Computed values

Nd3BiO4Cl4 (space group Pmm2) (temperature: 300, mass of: Bi, mass: 90.0) was studied in Boltzmann equation in r2SCAN, with Bi's mass set to 90, where its relative coherence contribution to the lattice thermal conductivity at 300 K (BTE, r2SCAN, one element's mass changed) equals 6.10 %, its Γ_4ph/Γ_total of heat-carrying phonons at 300 K (r2SCAN, BTE, mass of one element changed) equals 7.0 %, its Λ50 at 300 K (phonon BTE, r2SCAN, mass of one element changed) equals 15.8 nm, its κL along a at 300 K (BTE, r2SCAN, one element's mass modified) equals 6.23 W m-1 K-1, its κL along b at 300 K (r2SCAN, phonon BTE, modified mass for one element) equals 5.03 W m-1 K-1 and its κL along c at 300 K (r2SCAN BTE, mass of one atomic species changed) equals 1.35 W m-1 K-1.

zinc indium gallium selenide (ZnInGaSe4) (space group I-4) (temperature: 300, mass of: Zn, mass: 300.0) was studied in Boltzmann equation in r2SCAN+rVV10, with Zn's mass set to 300, where its relative coherence contribution to the lattice thermal conductivity at 300 K (BTE, r2SCAN, one element's mass changed) equals 0.97 %, its Γ_4ph/Γ_total of heat-carrying phonons at 300 K (r2SCAN, BTE, mass of one element changed) equals 7.6 %, its Λ50 at 300 K (phonon BTE, r2SCAN, mass of one element changed) equals 149.1 nm, its κL along a at 300 K (BTE, r2SCAN, one element's mass modified) equals 4.56 W m-1 K-1, its κL along b at 300 K (r2SCAN, phonon BTE, modified mass for one element) equals 4.56 W m-1 K-1 and its κL along c at 300 K (r2SCAN BTE, mass of one atomic species changed) equals 4.24 W m-1 K-1.

chalcopyrite MgSiP2 (space group I-42d) (temperature: 300, mass of: Mg, mass: 112.4) was studied in Boltzmann equation in r2SCAN, with Mg's mass set to 112.4, where its relative coherence contribution to the lattice thermal conductivity at 300 K (BTE, r2SCAN, one element's mass changed) equals 0.75 %, its Γ_4ph/Γ_total of heat-carrying phonons at 300 K (r2SCAN, BTE, mass of one element changed) equals 7.7 %, its Λ50 at 300 K (phonon BTE, r2SCAN, mass of one element changed) equals 361.1 nm, its κL along a at 300 K (BTE, r2SCAN, one element's mass modified) equals 15.21 W m-1 K-1, its κL along b at 300 K (r2SCAN, phonon BTE, modified mass for one element) equals 15.21 W m-1 K-1 and its κL along c at 300 K (r2SCAN BTE, mass of one atomic species changed) equals 12.61 W m-1 K-1.

Within Boltzmann equation in r2SCAN, with Ag's mass set to 63.5, Ag2ZnGeSeS3 (space group Cm) (temperature: 300, mass of: Ag, mass: 63.5) is found to have a relative coherence contribution to the lattice thermal conductivity at 300 K (BTE, r2SCAN, one element's mass changed) of 18.95 %, a Γ_4ph/Γ_total of heat-carrying phonons at 300 K (r2SCAN, BTE, mass of one element changed) of 29.9 %, a Λ50 at 300 K (phonon BTE, r2SCAN, mass of one element changed) of 11.4 nm, a κL along a at 300 K (BTE, r2SCAN, one element's mass modified) of 1.08 W m-1 K-1, a κL along b at 300 K (r2SCAN, phonon BTE, modified mass for one element) of 1.10 W m-1 K-1 and a κL along c at 300 K (r2SCAN BTE, mass of one atomic species changed) of 0.93 W m-1 K-1.

magnesium beryllium selenide (MgBe2Se3) (space group Cmc2_1) (temperature: 300, mass of: Mg, mass: 112.4) was studied in Boltzmann equation in r2SCAN, with Mg's mass set to 112.4, where its relative coherence contribution to the lattice thermal conductivity at 300 K (BTE, r2SCAN, one element's mass changed) equals 1.00 %, its Γ_4ph/Γ_total of heat-carrying phonons at 300 K (r2SCAN, BTE, mass of one element changed) equals 7.0 %, its Λ50 at 300 K (phonon BTE, r2SCAN, mass of one element changed) equals 275.7 nm, its κL along a at 300 K (BTE, r2SCAN, one element's mass modified) equals 10.26 W m-1 K-1, its κL along b at 300 K (r2SCAN, phonon BTE, modified mass for one element) equals 12.06 W m-1 K-1 and its κL along c at 300 K (r2SCAN BTE, mass of one atomic species changed) equals 11.59 W m-1 K-1.

Within Boltzmann equation in r2SCAN, with Ga's mass set to 52, Ga3BO6 (space group Pnma) (temperature: 300, mass of: Ga, mass: 52.0) is found to have a relative coherence contribution to the lattice thermal conductivity at 300 K (BTE, r2SCAN, one element's mass changed) of 11.64 %, a Γ_4ph/Γ_total of heat-carrying phonons at 300 K (r2SCAN, BTE, mass of one element changed) of 7.1 %, a Λ50 at 300 K (phonon BTE, r2SCAN, mass of one element changed) of 23.4 nm, a κL along a at 300 K (BTE, r2SCAN, one element's mass modified) of 4.74 W m-1 K-1, a κL along b at 300 K (r2SCAN, phonon BTE, modified mass for one element) of 5.49 W m-1 K-1 and a κL along c at 300 K (r2SCAN BTE, mass of one atomic species changed) of 6.28 W m-1 K-1.

Within Boltzmann equation in r2SCAN, with Bi's mass set to 121.8, kyawthuite (BiSbO4) (space group C2/c) (temperature: 300, mass of: Bi, mass: 121.8) is found to have a relative coherence contribution to the lattice thermal conductivity at 300 K (BTE, r2SCAN, one element's mass changed) of 3.75 %, a Γ_4ph/Γ_total of heat-carrying phonons at 300 K (r2SCAN, BTE, mass of one element changed) of 7.0 %, a Λ50 at 300 K (phonon BTE, r2SCAN, mass of one element changed) of 33.8 nm, a κL along a at 300 K (BTE, r2SCAN, one element's mass modified) of 9.27 W m-1 K-1, a κL along b at 300 K (r2SCAN, phonon BTE, modified mass for one element) of 7.69 W m-1 K-1 and a κL along c at 300 K (r2SCAN BTE, mass of one atomic species changed) of 10.14 W m-1 K-1.

Within Boltzmann equation in r2SCAN, with Cd's mass set to 65.4, ordered Cd0.25Zn0.75S (space group I-42m) (temperature: 300, mass of: Cd, mass: 65.4) is found to have a relative coherence contribution to the lattice thermal conductivity at 300 K (BTE, r2SCAN, one element's mass changed) of 1.05 %, a Γ_4ph/Γ_total of heat-carrying phonons at 300 K (r2SCAN, BTE, mass of one element changed) of 19.8 %, a Λ50 at 300 K (phonon BTE, r2SCAN, mass of one element changed) of 254.8 nm, a κL along a at 300 K (BTE, r2SCAN, one element's mass modified) of 20.99 W m-1 K-1, a κL along b at 300 K (r2SCAN, phonon BTE, modified mass for one element) of 20.99 W m-1 K-1 and a κL along c at 300 K (r2SCAN BTE, mass of one atomic species changed) of 20.47 W m-1 K-1.

Within Boltzmann equation in r2SCAN+rVV10, with Mg's mass set to 107.9, AgMgGaTe3 (space group Cm) (temperature: 300, mass of: Mg, mass: 107.9) is found to have a relative coherence contribution to the lattice thermal conductivity at 300 K (BTE, r2SCAN, one element's mass changed) of 3.72 %, a Γ_4ph/Γ_total of heat-carrying phonons at 300 K (r2SCAN, BTE, mass of one element changed) of 26.4 %, a Λ50 at 300 K (phonon BTE, r2SCAN, mass of one element changed) of 41.6 nm, a κL along a at 300 K (BTE, r2SCAN, one element's mass modified) of 1.64 W m-1 K-1, a κL along b at 300 K (r2SCAN, phonon BTE, modified mass for one element) of 2.29 W m-1 K-1 and a κL along c at 300 K (r2SCAN BTE, mass of one atomic species changed) of 1.65 W m-1 K-1.

Within Boltzmann equation in r2SCAN, with Y's mass set to 167.3, erbium yttrium aluminum oxide (ErYAl2O6) (space group Pmc2_1) (temperature: 300, mass of: Y, mass: 167.3) is found to have a relative coherence contribution to the lattice thermal conductivity at 300 K (BTE, r2SCAN, one element's mass changed) of 5.33 %, a Γ_4ph/Γ_total of heat-carrying phonons at 300 K (r2SCAN, BTE, mass of one element changed) of 4.4 %, a Λ50 at 300 K (phonon BTE, r2SCAN, mass of one element changed) of 94.1 nm, a κL along a at 300 K (BTE, r2SCAN, one element's mass modified) of 12.07 W m-1 K-1, a κL along b at 300 K (r2SCAN, phonon BTE, modified mass for one element) of 11.45 W m-1 K-1 and a κL along c at 300 K (r2SCAN BTE, mass of one atomic species changed) of 9.47 W m-1 K-1.

Within Boltzmann equation in r2SCAN, with Ge's mass set to 28.1, Cu2GeO3 (space group Cmc2_1) (temperature: 300, mass of: Ge, mass: 28.1) is found to have a relative coherence contribution to the lattice thermal conductivity at 300 K (BTE, r2SCAN, one element's mass changed) of 15.33 %, a Γ_4ph/Γ_total of heat-carrying phonons at 300 K (r2SCAN, BTE, mass of one element changed) of 21.9 %, a Λ50 at 300 K (phonon BTE, r2SCAN, mass of one element changed) of 4.2 nm, a κL along a at 300 K (BTE, r2SCAN, one element's mass modified) of 2.91 W m-1 K-1, a κL along b at 300 K (r2SCAN, phonon BTE, modified mass for one element) of 1.91 W m-1 K-1 and a κL along c at 300 K (r2SCAN BTE, mass of one atomic species changed) of 2.17 W m-1 K-1.

Within Boltzmann equation in r2SCAN, with In's mass set to 183.8, h-yttrium indium oxide (temperature: 300, mass of: In, mass: 183.8) is found to have a relative coherence contribution to the lattice thermal conductivity at 300 K (BTE, r2SCAN, one element's mass changed) of 4.12 %, a Γ_4ph/Γ_total of heat-carrying phonons at 300 K (r2SCAN, BTE, mass of one element changed) of 2.9 %, a Λ50 at 300 K (phonon BTE, r2SCAN, mass of one element changed) of 110.7 nm, a κL along a at 300 K (BTE, r2SCAN, one element's mass modified) of 12.60 W m-1 K-1, a κL along b at 300 K (r2SCAN, phonon BTE, modified mass for one element) of 12.60 W m-1 K-1 and a κL along c at 300 K (r2SCAN BTE, mass of one atomic species changed) of 12.18 W m-1 K-1.

Cu2BeGeTe4 (space group I-4) (temperature: 300, mass of: Be, mass: 200.6) was studied in Boltzmann equation in r2SCAN+rVV10, with Be's mass set to 200.6, where its relative coherence contribution to the lattice thermal conductivity at 300 K (BTE, r2SCAN, one element's mass changed) equals 0.74 %, its Γ_4ph/Γ_total of heat-carrying phonons at 300 K (r2SCAN, BTE, mass of one element changed) equals 9.8 %, its Λ50 at 300 K (phonon BTE, r2SCAN, mass of one element changed) equals 161.0 nm, its κL along a at 300 K (BTE, r2SCAN, one element's mass modified) equals 8.65 W m-1 K-1, its κL along b at 300 K (r2SCAN, phonon BTE, modified mass for one element) equals 8.65 W m-1 K-1 and its κL along c at 300 K (r2SCAN BTE, mass of one atomic species changed) equals 7.92 W m-1 K-1.

Within Boltzmann equation in r2SCAN, with S's mass set to 55, CuAu-type copper indium sulfide (temperature: 300, mass of: S, mass: 55.0) is found to have a relative coherence contribution to the lattice thermal conductivity at 300 K (BTE, r2SCAN, one element's mass changed) of 0.96 %, a Γ_4ph/Γ_total of heat-carrying phonons at 300 K (r2SCAN, BTE, mass of one element changed) of 21.7 %, a Λ50 at 300 K (phonon BTE, r2SCAN, mass of one element changed) of 202.6 nm, a κL along a at 300 K (BTE, r2SCAN, one element's mass modified) of 9.84 W m-1 K-1, a κL along b at 300 K (r2SCAN, phonon BTE, modified mass for one element) of 9.84 W m-1 K-1 and a κL along c at 300 K (r2SCAN BTE, mass of one atomic species changed) of 8.57 W m-1 K-1.

zinc platinum oxide (ZnPt3O6) (space group Cmmm) (temperature: 300, mass of: Zn, mass: 1.0) was studied in Boltzmann equation in r2SCAN, with Zn's mass set to 1, where its relative coherence contribution to the lattice thermal conductivity at 300 K (BTE, r2SCAN, one element's mass changed) equals 0.00 %, its Γ_4ph/Γ_total of heat-carrying phonons at 300 K (r2SCAN, BTE, mass of one element changed) equals 4.0 %, its Λ50 at 300 K (phonon BTE, r2SCAN, mass of one element changed) equals 186.2 nm, its κL along a at 300 K (BTE, r2SCAN, one element's mass modified) equals 61.88 W m-1 K-1, its κL along b at 300 K (r2SCAN, phonon BTE, modified mass for one element) equals 47.03 W m-1 K-1 and its κL along c at 300 K (r2SCAN BTE, mass of one atomic species changed) equals 88.19 W m-1 K-1.

SrLaMgTaO6 (space group P21) (temperature: 300, mass of: Sr, mass: 138.9) was studied in Boltzmann equation in r2SCAN, with Sr's mass set to 138.9, where its relative coherence contribution to the lattice thermal conductivity at 300 K (BTE, r2SCAN, one element's mass changed) equals 12.56 %, its Γ_4ph/Γ_total of heat-carrying phonons at 300 K (r2SCAN, BTE, mass of one element changed) equals 5.9 %, its Λ50 at 300 K (phonon BTE, r2SCAN, mass of one element changed) equals 69.8 nm, its κL along a at 300 K (BTE, r2SCAN, one element's mass modified) equals 3.78 W m-1 K-1, its κL along b at 300 K (r2SCAN, phonon BTE, modified mass for one element) equals 3.52 W m-1 K-1 and its κL along c at 300 K (r2SCAN BTE, mass of one atomic species changed) equals 3.54 W m-1 K-1.

Al2GeTe (space group I-42d) (temperature: 300, mass of: Al, mass: 69.7) was studied in Boltzmann equation in r2SCAN+rVV10, with Al's mass set to 69.7, where its relative coherence contribution to the lattice thermal conductivity at 300 K (BTE, r2SCAN, one element's mass changed) equals 1.07 %, its Γ_4ph/Γ_total of heat-carrying phonons at 300 K (r2SCAN, BTE, mass of one element changed) equals 10.2 %, its Λ50 at 300 K (phonon BTE, r2SCAN, mass of one element changed) equals 124.2 nm, its κL along a at 300 K (BTE, r2SCAN, one element's mass modified) equals 14.06 W m-1 K-1, its κL along b at 300 K (r2SCAN, phonon BTE, modified mass for one element) equals 14.06 W m-1 K-1 and its κL along c at 300 K (r2SCAN BTE, mass of one atomic species changed) equals 13.45 W m-1 K-1.

zinc-blende ZnS (space group F-43m) (temperature: 300, grain: 20, mass of: S, mass: 79.0) was studied in Boltzmann equation in r2SCAN, with S's mass set to 79, where its relative coherence contribution to the lattice thermal conductivity at 300 K (BTE, r2SCAN, one element's mass changed) equals 1.00 %, its Γ_4ph/Γ_total of heat-carrying phonons at 300 K (r2SCAN, BTE, mass of one element changed) equals 15.0 %, its Λ50 at 300 K (phonon BTE, r2SCAN, mass of one element changed) equals 90.1 nm, its κL along a at 300 K (BTE, r2SCAN, one element's mass modified) equals 25.61 W m-1 K-1, its κL along b at 300 K (r2SCAN, phonon BTE, modified mass for one element) equals 25.61 W m-1 K-1 and its κL along c at 300 K (r2SCAN BTE, mass of one atomic species changed) equals 25.61 W m-1 K-1.

copper cadmium aluminum telluride (CuCd2AlTe4) (space group I-42m) (temperature: 300, grain: 50, mass of: Cd, mass: 200.6) was studied in Boltzmann equation in r2SCAN+rVV10, with Cd's mass set to 200.6, where its relative coherence contribution to the lattice thermal conductivity at 300 K (BTE, r2SCAN, one element's mass changed) equals 1.92 %, its Γ_4ph/Γ_total of heat-carrying phonons at 300 K (r2SCAN, BTE, mass of one element changed) equals 18.4 %, its Λ50 at 300 K (phonon BTE, r2SCAN, mass of one element changed) equals 122.0 nm, its κL along a at 300 K (BTE, r2SCAN, one element's mass modified) equals 3.99 W m-1 K-1, its κL along b at 300 K (r2SCAN, phonon BTE, modified mass for one element) equals 3.99 W m-1 K-1 and its κL along c at 300 K (r2SCAN BTE, mass of one atomic species changed) equals 2.97 W m-1 K-1.

Within Boltzmann equation in r2SCAN, with Bi's mass set to 121.8, BiO(PO4) (space group P2_12_12_1) (temperature: 300, mass of: Bi, mass: 121.8) is found to have a relative coherence contribution to the lattice thermal conductivity at 300 K (BTE, r2SCAN, one element's mass changed) of 6.22 %, a Γ_4ph/Γ_total of heat-carrying phonons at 300 K (r2SCAN, BTE, mass of one element changed) of 11.3 %, a Λ50 at 300 K (phonon BTE, r2SCAN, mass of one element changed) of 39.1 nm, a κL along a at 300 K (BTE, r2SCAN, one element's mass modified) of 5.01 W m-1 K-1, a κL along b at 300 K (r2SCAN, phonon BTE, modified mass for one element) of 2.92 W m-1 K-1 and a κL along c at 300 K (r2SCAN BTE, mass of one atomic species changed) of 3.69 W m-1 K-1.

chalcopyrite CuGaTe2 (space group I-42d) (temperature: 300, mass of: Cu, mass: 7.0) was studied in Boltzmann equation in r2SCAN+rVV10, with Cu's mass set to 7, where its relative coherence contribution to the lattice thermal conductivity at 300 K (BTE, r2SCAN, one element's mass changed) equals 0.00 %, its Γ_4ph/Γ_total of heat-carrying phonons at 300 K (r2SCAN, BTE, mass of one element changed) equals 18.0 %, its Λ50 at 300 K (phonon BTE, r2SCAN, mass of one element changed) equals 570.3 nm, its κL along a at 300 K (BTE, r2SCAN, one element's mass modified) equals 28.36 W m-1 K-1, its κL along b at 300 K (r2SCAN, phonon BTE, modified mass for one element) equals 28.36 W m-1 K-1 and its κL along c at 300 K (r2SCAN BTE, mass of one atomic species changed) equals 26.70 W m-1 K-1.

calcium platinum oxide (CaPtO3) (space group Cmcm) (temperature: 300, mass of: Pt, mass: 28.1) was studied in Boltzmann equation in r2SCAN, with Pt's mass set to 28.1, where its relative coherence contribution to the lattice thermal conductivity at 300 K (BTE, r2SCAN, one element's mass changed) equals 1.19 %, its Γ_4ph/Γ_total of heat-carrying phonons at 300 K (r2SCAN, BTE, mass of one element changed) equals 6.0 %, its Λ50 at 300 K (phonon BTE, r2SCAN, mass of one element changed) equals 27.1 nm, its κL along a at 300 K (BTE, r2SCAN, one element's mass modified) equals 40.60 W m-1 K-1, its κL along b at 300 K (r2SCAN, phonon BTE, modified mass for one element) equals 14.42 W m-1 K-1 and its κL along c at 300 K (r2SCAN BTE, mass of one atomic species changed) equals 21.39 W m-1 K-1.

Within Boltzmann equation in r2SCAN, with Al's mass set to 69.7, scandium aluminum oxide (Sc3AlO6) (space group R-3) (temperature: 300, grain: 20, mass of: Al, mass: 69.7) is found to have a relative coherence contribution to the lattice thermal conductivity at 300 K (BTE, r2SCAN, one element's mass changed) of 4.72 %, a Γ_4ph/Γ_total of heat-carrying phonons at 300 K (r2SCAN, BTE, mass of one element changed) of 2.0 %, a Λ50 at 300 K (phonon BTE, r2SCAN, mass of one element changed) of 71.9 nm, a κL along a at 300 K (BTE, r2SCAN, one element's mass modified) of 15.72 W m-1 K-1, a κL along b at 300 K (r2SCAN, phonon BTE, modified mass for one element) of 15.72 W m-1 K-1 and a κL along c at 300 K (r2SCAN BTE, mass of one atomic species changed) of 14.25 W m-1 K-1.

ZnAl2Se2S2 (space group C2) (temperature: 300, mass of: S, mass: 79.0) was studied in Boltzmann equation in r2SCAN+rVV10, with S's mass set to 79, where its relative coherence contribution to the lattice thermal conductivity at 300 K (BTE, r2SCAN, one element's mass changed) equals 1.00 %, its Γ_4ph/Γ_total of heat-carrying phonons at 300 K (r2SCAN, BTE, mass of one element changed) equals 7.0 %, its Λ50 at 300 K (phonon BTE, r2SCAN, mass of one element changed) equals 113.5 nm, its κL along a at 300 K (BTE, r2SCAN, one element's mass modified) equals 10.04 W m-1 K-1, its κL along b at 300 K (r2SCAN, phonon BTE, modified mass for one element) equals 11.73 W m-1 K-1 and its κL along c at 300 K (r2SCAN BTE, mass of one atomic species changed) equals 9.65 W m-1 K-1.

Ga2SiTe (space group I-42d) (temperature: 300, mass of: Te, mass: 32.1) was studied in Boltzmann equation in r2SCAN, with Te's mass set to 32.1, where its relative coherence contribution to the lattice thermal conductivity at 300 K (BTE, r2SCAN, one element's mass changed) equals 1.00 %, its Γ_4ph/Γ_total of heat-carrying phonons at 300 K (r2SCAN, BTE, mass of one element changed) equals 12.0 %, its Λ50 at 300 K (phonon BTE, r2SCAN, mass of one element changed) equals 281.7 nm, its κL along a at 300 K (BTE, r2SCAN, one element's mass modified) equals 16.84 W m-1 K-1, its κL along b at 300 K (r2SCAN, phonon BTE, modified mass for one element) equals 16.84 W m-1 K-1 and its κL along c at 300 K (r2SCAN BTE, mass of one atomic species changed) equals 16.64 W m-1 K-1.

Within Boltzmann equation in r2SCAN, with N's mass set to 42, Th2N2Se (space group P-3m1) (temperature: 300, mass of: N, mass: 42.0) is found to have a relative coherence contribution to the lattice thermal conductivity at 300 K (BTE, r2SCAN, one element's mass changed) of 0.74 %, a Γ_4ph/Γ_total of heat-carrying phonons at 300 K (r2SCAN, BTE, mass of one element changed) of 3.3 %, a Λ50 at 300 K (phonon BTE, r2SCAN, mass of one element changed) of 47.0 nm, a κL along a at 300 K (BTE, r2SCAN, one element's mass modified) of 11.48 W m-1 K-1, a κL along b at 300 K (r2SCAN, phonon BTE, modified mass for one element) of 11.48 W m-1 K-1 and a κL along c at 300 K (r2SCAN BTE, mass of one atomic species changed) of 5.40 W m-1 K-1.

ordered In0.5Al0.5N (space group P3m1) (temperature: 300, mass of: In, mass: 69.7) was studied in Boltzmann equation in r2SCAN, with In's mass set to 69.7, where its relative coherence contribution to the lattice thermal conductivity at 300 K (BTE, r2SCAN, one element's mass changed) equals 0.00 %, its Γ_4ph/Γ_total of heat-carrying phonons at 300 K (r2SCAN, BTE, mass of one element changed) equals 4.0 %, its Λ50 at 300 K (phonon BTE, r2SCAN, mass of one element changed) equals 218.7 nm, its κL along a at 300 K (BTE, r2SCAN, one element's mass modified) equals 103.87 W m-1 K-1, its κL along b at 300 K (r2SCAN, phonon BTE, modified mass for one element) equals 103.87 W m-1 K-1 and its κL along c at 300 K (r2SCAN BTE, mass of one atomic species changed) equals 74.68 W m-1 K-1.

Within Boltzmann equation in r2SCAN, with As's mass set to 31, MgSnAsP (space group I2_12_12_1) (temperature: 300, mass of: As, mass: 31.0) is found to have a relative coherence contribution to the lattice thermal conductivity at 300 K (BTE, r2SCAN, one element's mass changed) of 0.61 %, a Γ_4ph/Γ_total of heat-carrying phonons at 300 K (r2SCAN, BTE, mass of one element changed) of 8.5 %, a Λ50 at 300 K (phonon BTE, r2SCAN, mass of one element changed) of 242.4 nm, a κL along a at 300 K (BTE, r2SCAN, one element's mass modified) of 15.34 W m-1 K-1, a κL along b at 300 K (r2SCAN, phonon BTE, modified mass for one element) of 16.16 W m-1 K-1 and a κL along c at 300 K (r2SCAN BTE, mass of one atomic species changed) of 17.76 W m-1 K-1.

Ca3Ge2O7 (space group Cmc2_1) (temperature: 300, grain: 20, mass of: Ge, mass: 118.7) was studied in Boltzmann equation in r2SCAN, with Ge's mass set to 118.7, where its relative coherence contribution to the lattice thermal conductivity at 300 K (BTE, r2SCAN, one element's mass changed) equals 17.51 %, its Γ_4ph/Γ_total of heat-carrying phonons at 300 K (r2SCAN, BTE, mass of one element changed) equals 6.8 %, its Λ50 at 300 K (phonon BTE, r2SCAN, mass of one element changed) equals 36.2 nm, its κL along a at 300 K (BTE, r2SCAN, one element's mass modified) equals 4.35 W m-1 K-1, its κL along b at 300 K (r2SCAN, phonon BTE, modified mass for one element) equals 5.05 W m-1 K-1 and its κL along c at 300 K (r2SCAN BTE, mass of one atomic species changed) equals 5.34 W m-1 K-1.

magnesium cadmium zinc selenide (Mg2CdZn2Se5) (space group Imm2) (temperature: 300, mass of: Cd, mass: 65.4) was studied in Boltzmann equation in r2SCAN+rVV10, with Cd's mass set to 65.4, where its relative coherence contribution to the lattice thermal conductivity at 300 K (BTE, r2SCAN, one element's mass changed) equals 1.91 %, its Γ_4ph/Γ_total of heat-carrying phonons at 300 K (r2SCAN, BTE, mass of one element changed) equals 15.9 %, its Λ50 at 300 K (phonon BTE, r2SCAN, mass of one element changed) equals 114.6 nm, its κL along a at 300 K (BTE, r2SCAN, one element's mass modified) equals 9.83 W m-1 K-1, its κL along b at 300 K (r2SCAN, phonon BTE, modified mass for one element) equals 6.66 W m-1 K-1 and its κL along c at 300 K (r2SCAN BTE, mass of one atomic species changed) equals 8.32 W m-1 K-1.

sodium zinc gallium telluride (NaZn2GaTe4) (space group I-42m) (temperature: 300, mass of: Na, mass: 6.9) was studied in Boltzmann equation in r2SCAN, with Na's mass set to 6.9, where its relative coherence contribution to the lattice thermal conductivity at 300 K (BTE, r2SCAN, one element's mass changed) equals 3.76 %, its Γ_4ph/Γ_total of heat-carrying phonons at 300 K (r2SCAN, BTE, mass of one element changed) equals 16.6 %, its Λ50 at 300 K (phonon BTE, r2SCAN, mass of one element changed) equals 29.5 nm, its κL along a at 300 K (BTE, r2SCAN, one element's mass modified) equals 2.28 W m-1 K-1, its κL along b at 300 K (r2SCAN, phonon BTE, modified mass for one element) equals 2.28 W m-1 K-1 and its κL along c at 300 K (r2SCAN BTE, mass of one atomic species changed) equals 2.06 W m-1 K-1.

stannite Cu2ZnSiTe4 (space group I-42m) (temperature: 300, grain: 1, mass of: Te, mass: 31.0) was studied in Boltzmann equation in r2SCAN, with Te's mass set to 31, where its relative coherence contribution to the lattice thermal conductivity at 300 K (BTE, r2SCAN, one element's mass changed) equals 1.11 %, its Γ_4ph/Γ_total of heat-carrying phonons at 300 K (r2SCAN, BTE, mass of one element changed) equals 17.1 %, its Λ50 at 300 K (phonon BTE, r2SCAN, mass of one element changed) equals 237.3 nm, its κL along a at 300 K (BTE, r2SCAN, one element's mass modified) equals 10.87 W m-1 K-1, its κL along b at 300 K (r2SCAN, phonon BTE, modified mass for one element) equals 10.87 W m-1 K-1 and its κL along c at 300 K (r2SCAN BTE, mass of one atomic species changed) equals 8.87 W m-1 K-1.